First-principles data

Within transition-state theory on r2SCAN+rVV10, an isolated Mo atom adsorbed at the B-type ledge of Cu(111) (triangular microfacet geometry) (remark: this method missed its lab check on barriers; the adatom is metastable, as it's lower once it enters or rearranges the surface; only a scale, as the barrier is under 3 kT) is found to have a terrace diffusion hop rate per path at 25 °C of 5e+11 s⁻¹, a terrace diffusion hop rate per path at 100 °C of 5.5e+11 s⁻¹, a terrace diffusion hop rate per path at 250 °C of 6.3e+11 s⁻¹ and a terrace diffusion hop rate per path at 400 °C of 6.7e+11 s⁻¹.